Computed values

[HSE] YAG (Y3Al5O12) (Ia-3d), Au on Y's site, with the pure elements as reservoirs (remark: a hybrid suits this metal reservoir poorly; not checked against measurements): formation energy (E_F = E_g/2) = 11.30 eV, favored charge state for the Fermi level at the gap center = -1 e, defect formation energy of the +2 charge state for E_F at the valence band edge = 10.60 eV, defect formation energy of the +1 charge state for E_F at the valence band edge = 10.97 eV, defect formation energy of the 0 charge state for E_F at the valence band edge = 11.92 eV, defect formation energy of the -1 charge state for E_F at the valence band edge = 14.45 eV
[rev-vdW-DF2] CH₃OH* dissociation into CH₂OH* + H* on the Ru(0001) surface at an acac coverage of 2.5 nm⁻², 1.59 nm² cell, acac: acetylacetonate (remark: this method missed its lab check on clean surfaces' barriers; the barrier may be too high, as the path starts above the reactants' lowest state): activation barrier relative to the adsorbed reactant = 1.16 eV, reverse activation barrier from the separately adsorbed products = 1.24 eV, E_a,app (from the gas-phase reactant) = 0.32 eV
[HSE06 ΔSCF on r2SCAN geometries] CuAu-I ordered InGaAs2 (P-4m2), Si on In's site next to a vacancy of Ga, In and Ga in alternate (001) planes (the real alloy is mostly random), charge -2, atom: As with 1 Si at 2.36 Å, 1 Ga at 2.49 Å and 1 In at 2.63 Å, 2.4 Å from the defect (remark: such values missed their lab check; one k-point can split like atoms by about 0.3 eV): ΔBE(As 3d) vs. defect-free bulk = -0.59 eV
[binary-encounter-Bethe (BEB) theory on G0W0 levels//ωB97X-D3(BJ)] gaseous WOF4(OMe2), name: (dimethyl ether)tetrafluorooxotungsten (remark: not checked against measurements): ⟨σ_ion v⟩ for Maxwellian electrons at kT_e = 2 eV = 8.6e-17 m³/s, ⟨σ_ion v⟩ for Maxwellian electrons at kT_e = 3 eV = 1.2e-15 m³/s, ⟨σ_ion v⟩ for Maxwellian electrons at kT_e = 5 eV = 1.2e-14 m³/s, ⟨σ_ion v⟩ for Maxwellian electrons at kT_e = 10 eV = 8.4e-14 m³/s